{"formula": "glassy Zr2Al2O7", "case": "one Ar atom, lowest-energy site in one cell, centered 2.5 Å from the nearest atom of the pristine glass, shortest contact Ar–O 2.64 Å", "xc": "PBE0-D3(BJ) on r²SCAN+rVV10 geometries", "remark": "not checked against measurements; a learned potential made the glass", "energy of solution from the gas phase (negative if energetically favourable) [eV]": 1.07}
{"formula": "W (tungsten)", "sg": "Pm-3n, no. 223", "case": "Cl–vacancy complex, Cl in V_W at the preferred W site, CN = 8 W, vacancy cost included, Cl from Cl2(g)", "xc": "PBEsol on rescaled r²SCAN geometries", "remark": "not checked against measurements", "solution energy E_sol excluding zero-point energy [eV]": 4.00, "energy of solution corrected for zero-point vibrations using r2SCAN frequencies [eV]": 4.03}
{"formula": "MoC (molybdenum monocarbide)", "sg": "P-6m2, no. 187", "case": "point defect Be_{Mo}", "xc": "PBEsol on r²SCAN geometries", "remark": "not checked against measurements", "solution energy of Be relative to bulk Be and bulk Mo [eV]": 4.20}
{"formula": "Ni3Si (trinickel silicide)", "sg": "Pm-3m, no. 221", "case": "point defect K_{Ni}", "xc": "RPBE on r²SCAN geometries", "remark": "not checked against measurements", "solution energy of K relative to bulk K and bulk Ni [eV]": 6.60}
{"formula": "IrAl", "sg": "Pm-3m", "case": "V on Ir's site", "xc": "RPBE on r²SCAN geometries", "remark": "not checked against measurements", "solution energy of V relative to bulk V and bulk Ir [eV]": 1.17}
{"formula": "Ru2Al3", "sg": "I4/mmm, no. 139", "case": "point defect Ta_{Al}, lowest-energy inequivalent site, rich limits bounded by the elemental phases or spontaneous vacancy formation, competing compounds not considered", "xc": "DFT-r2SCAN", "remark": "not checked against measurements", "solution energy of Ta under Ru-rich conditions, relative to bulk Ta [eV]": -1.49, "solution energy of Ta under Al-rich conditions, relative to bulk Ta [eV]": -0.22}
{"formula": "Au (gold)", "sg": "Fm-3m, no. 225", "case": "point defect F_{i}, most favorable site, F 4-fold coordinated to Au, μ_F referenced to HF consumed and H2 formed", "xc": "DFT-r2SCAN", "remark": "not checked against measurements", "solution energy E_sol excluding zero-point energy [eV]": 2.62, "E_sol (with ZPE) [eV]": 2.56}
{"formula": "RuAl (ruthenium aluminide)", "sg": "Pm-3m, no. 221", "case": "point defect Os_{Al}, Δμi ≤ 0 and vacancy E_f ≥ 0 as the only bounds on the rich limits, no limits from other compounds", "xc": "RPBE on r²SCAN geometries", "remark": "not checked against measurements", "solution energy of Os under Ru-rich conditions, relative to bulk Os [eV]": 0.75, "solution energy of Os under Al-rich conditions, relative to bulk Os [eV]": 2.02}
{"formula": "RuTi", "sg": "Pm-3m", "case": "interstitial C, most stable site, C next to 2 Ru and 4 Ti, C taken from diamond", "xc": "r²SCAN+rVV10 on rescaled r²SCAN geometries", "remark": "not checked against measurements", "solution energy E_sol excluding zero-point energy [eV]": 1.52}
{"formula": "NbSi2 (niobium disilicide)", "sg": "P6222, no. 180", "case": "point defect Sc_{Nb}, Δμi ≤ 0 and vacancy E_f ≥ 0 as the only bounds on the rich limits, no limits from other compounds", "xc": "PBEsol on r²SCAN geometries", "remark": "not checked against measurements", "solution energy of Sc under Nb-rich conditions, relative to bulk Sc [eV]": 0.44, "solution energy of Sc under Si-rich conditions, relative to bulk Sc [eV]": -1.54}
{"formula": "Ni2Si", "sg": "Pnma", "case": "Cu on Ni's site, the lowest of the inequivalent sites", "xc": "optB86b-vdW on r²SCAN geometries", "remark": "not checked against measurements", "solution energy of Cu relative to bulk Cu and bulk Ni [eV]": 0.81}
{"formula": "Mo3Al", "sg": "Pm-3n", "case": "Sn on Mo's site, rich limits set by the pure elements or spontaneous vacancies, ignoring other compounds", "xc": "optB86b-vdW on r²SCAN geometries", "remark": "not checked against measurements", "solution energy of Sn under Mo-rich conditions, relative to bulk Sn [eV]": 2.25, "solution energy of Sn under Al-rich conditions, relative to bulk Sn [eV]": 1.94}